DFT results

compound	symmetry	system	method	remark	result
SiH2Cl2 adsorbed on Si-terminated IrSi(011) (axes b < a < c) precovered with 19.1 Ir per nm²	-	1.57 nm² cell	rev-vdW-DF2	the surface itself rearranges; it may split as it lands	Bader charge on the adsorbate (net) 0.10 e; Δφ on adsorption -0.67 eV; highest-frequency harmonic mode of the adsorbate 2220 1/cm
a-InGaZnO (In:Ga:Zn = 4:1:1)	-	Zn atom (bonded to 4 O at 1.92 to 2.07 Å), no defects, quench #7	r2SCAN	such values missed their lab check; a learned potential made the glass	⁶⁷Zn quadrupole coupling C_Q (eQV_zz/h) 19.6 MHz; quadrupolar asymmetry 0.75
α-Al₂O₃	-	N-Zn pair (N_O–Zn_Al), lowest formation energy configuration for each q	DD-r²SCAN	not checked against measurements	(0/-) acceptor level above the valence band 3.10 eV; d(ET − EV)/dp, 0/-1 level 0 meV/GPa; d[EC − ε(0/-1)]/dP 51 meV/GPa
TaN	P-62m	interstitial Ir	RPBE on r²SCAN geometries	not checked against measurements; may not be converged with the cell's size	E_sol(Ir) vs. bulk Ir 7.36 eV